DFT results

At the r²SCAN on r²SCAN+rVV10 geometries level, an F atom (bonded to C; F-C 1.35 Å) of intact adsorbed hexafluorobutadiene on fluorinated monoclinic HfO$_{2}$(-111) surface (18.3 F/nm²) (θ = 0.76 nm⁻²) (remark: the surface is metastable, as it has a lower form) shows a F Bader charge (ground state) of -0.64 e, a final-state partial charge on F from Bader analysis, including the charge of the core hole of 0.07 e and a gain in QTAIM electron population of the adsorbate due to the core hole (exaggerates the charge transfer) of 0.04.